Computed values

AuBS2 (space group #72) by HSEsol → volume per atom 18 Å^3/atom
hexagonal GeSb4Te7 (space group P-3m1) by rev-vdW-DF2 → volume per atom 32 Å^3/atom
Cr2S2Cl (space group #62) by r²SCAN → density ρ 3.58 g/cm3, formation energy ΔEcp relative to the most competing phases 37 meV atom⁻¹, cohesive energy 3.93 eV atom⁻¹, DOS at EF 0.49 per eV per atom
Cs2AsBrCl4 (space group #107) by r²SCAN → ε∞ (r2SCAN) 3.00
LiMnFe2O4 (space group #2) by r2SCAN+U → formation energy per atom -1.8 eV atom⁻¹
LuYCo6B4 (space group P6/mmm) by r²SCAN → density ρ 8.64 g/cm3, formation energy ΔEcp relative to the most competing phases 23 meV atom⁻¹, cohesive energy 5.55 eV atom⁻¹, DOS at EF 0.35 per eV per atom
TlCl3 (space group #12) by HSE → theoretical direct gap Eg^dir 3.40 eV
Cs2Sn5Xe3S10 (space group C2/m) by r²SCAN → formation energy per atom -0.6 eV atom⁻¹
LaB3O6 (space group #4) by GGA-PBE → density ρ 4.88 g/cm3, formation energy ΔEcp relative to the most competing phases 24 meV atom⁻¹, cohesive energy 6.91 eV atom⁻¹ [observed: LaB3O6 (C2/c): density = 4.2 g/cm³ (single crystal, X-ray density, X-ray diffraction)]
RbBS3 (space group #14) by DD-RSH-CAM with spin-orbit coupling → theoretical DD-RSH-CAM Eg(min. direct) − Eg(fundamental) 0.09 eV
CsGaCl4 (space group #68) by GGA-PBE → formation energy per atom -1.6 eV atom⁻¹
LaNi3B2 (space group #191) by r²SCAN → net spin moment 0.0 μ_B/atom
Ca2FeSbO6 (space group #146) by r2SCAN+U → largest atomic magnetic moment 4.01 Bohr magnetons, μ_0M_s 0.00 T, min(E_non-FM) − EFM -27 meV per magnetic atom
EuH2S2 (space group #166) by r2SCAN+rVV10 → net spin moment 1.4 μ_B/atom
Mn10Al11Si9 (space group #75), double counting: fixed, kelvin: 600 by PBEsol+DMFT at 600 K with a fixed double counting, paramagnetic → PM-state E_gap (DMFT) 0.0 eV, ratio of the DMFT effective mass to the band mass 1.3, γ per formula unit (DMFT) 51.9 mJ/(mol K²), largest PM-state long-lived site magnetic moment along one axis calculated with DMFT 0.3 Bohr magnetons, largest equal-time local moment along one axis in DMFT 1.79 Bohr magnetons
ZnPdTeO6 (space group P312) by r²SCAN → density ρ 6.54 g/cm3, formation energy ΔEcp relative to the most competing phases -9 meV atom⁻¹, cohesive energy 3.76 eV atom⁻¹
RuOF2 (space group #20) by r²SCAN → density ρ 5.60 g/cm3, cohesive energy 4.35 eV atom⁻¹, DOS at EF 0.144 per eV per atom
RbF3 (space group R-3m) by HSE → net spin moment 0.0 μ_B/atom
KNiPS4 (space group I4/mcm) by HSE → theoretical direct gap Eg^dir 3.02 eV
Sr2OsO6 (space group Fm-3m) by GGA-PBE → volume per atom 14 Å^3/atom
Mn2VO6 (space group P42/mnm) by r²SCAN → theoretical direct gap Eg^dir 0.43 eV
Ca5Cu2Cd (space group I4/mcm) by r²SCAN → density ρ 3.18 g/cm3, formation energy ΔEcp relative to the most competing phases -10 meV atom⁻¹, cohesive energy 2.58 eV atom⁻¹, DOS at EF 0.65 per eV per atom
AsCl6 (space group R-3m) by r2SCAN+D4 → net spin moment 0.0 μ_B/atom
BaMnRuP2 (space group #67) by r²SCAN → net spin moment 0.0 μ_B/atom